Simulation summary

According to r2SCAN on HSE06 geometries, N on Ga's site in wurtzite GaN in P63mc (charge -1, spin 1/2, about Cs symmetry, nucleus: Ga with 4 N at 1.92 to 1.99 Å, 2.75 Å from the atom with the most spin, mean of 2 alike) has a ⁶⁹Ga nuclear quadrupole coupling eQV_zz/h of 14.9 MHz and a net spin within the atom's Voronoi cell of 0.025 electrons.

At the r2SCAN on HSE06 geometries level, Mg on Zn's site next to Zn on Ga's site in InGaZnO4 in P2/m (Ga and Zn ordered in rows, charge 0, spin 1/2, about C1 symmetry, nucleus: Ga with 5 O at 1.88 to 2.00 Å, 1.94 Å from the atom with the most spin) shows a ⁶⁹Ga nuclear quadrupole coupling eQV_zz/h of 18.8 MHz and a net spin within the atom's Voronoi cell of -0.009 electrons.

At the r2SCAN on HSE06 geometries level, a N–vacancy defect pair (N(O)–V(O)) in β-Ga₂O₃ in C2/m, monoclinic (charge +2, spin 1/2, on the O site with 4 Ga at a mean 2.01 Å and the O site with 3 Ga at a mean 1.87 Å, about C1 symmetry, nucleus: Ga with 3 O at 1.84 to 1.87 Å and 1 N at 1.89 Å, 1.89 Å from the atom with the most spin) shows a ⁶⁹Ga nuclear quadrupole coupling eQV_zz/h of 13.1 MHz and a net spin within the atom's Voronoi cell of -0.003 electrons.